Simulation summary

Compound & Symmetry & Method & Remark & Result \\
\hline
interface between Cr and In$_{2}$AsP (001) & - & r2SCAN with HSE06 band edges & this method failed a lab check: a barrier's change between two contacts on one III–V crystal; this method failed a lab check: a barrier's change between two nitrides or other such compounds on Si or Ge & Φ$_{Bn}$ 0.0527 eV; Φ$_{Bp}$ 0.698 eV \\
interface between Pd$_{2}$Si and BeTe (110) & - & r2SCAN & - & interface energy 1.21 J m-2 \\
α-Al (110)/tetragonal Ag$_{2}$BaGeS$_{4}$ (100) Schottky contact & - & r2SCAN+rVV10 with HSE06 band edges & this method failed a lab check: a barrier's change between two metals on one substrate & Φ$_{Bn}$ 0.911 eV; Φ$_{Bp}$ 0.715 eV \\
Pm-3m HoRh(110) on P213 RuSi(110) & - & r2SCAN+rVV10 & - & minimum atom–atom distance between film and substrate 2.26 Å; dipole-induced potential shift at the interface -1.47 eV \\
cubic TiN (100) on top of orthorhombic Rh$_{2}$S$_{3}$ (100) & - & r2SCAN+rVV10 & - & minimum atom–atom distance between film and substrate 2.50 Å; dipole-induced potential shift at the interface -2.20 eV \\
Ba$_{2}$TaO$_{4}$ & I4/mmm & r2SCAN & - & strain ε of the best symmetry-retaining coincidence lattice with SrTiO$_{3}$(001) 4.5 %; minimum matching area on SrTiO$_{3}$(001) within 2% lattice mismatch 137 Å²; misfit strain for the best simple symmetry-preserving match to SrTiO$_{3}$(001) 4.46 %; misfit strain for the best simple lattice match to SrTiO$_{3}$(001) 4.5 % \\
interface between Rh$_{2}$Si and AlGaSb$_{2}$ (001) & - & r2SCAN with HSE06 band edges & this method failed a lab check: a barrier's change between two contacts on one III–V crystal; this method failed a lab check: a barrier's change between two nitrides or other such compounds on Si or Ge & Φ$_{Bn}$ 0.516 eV; Φ$_{Bp}$ 0.332 eV \\
cubic TaN (100) on top of cubic BN (110) & - & r2SCAN+rVV10 & this method failed a lab check: work of separation & work of separation (WoS) 1.74 J m-2 \\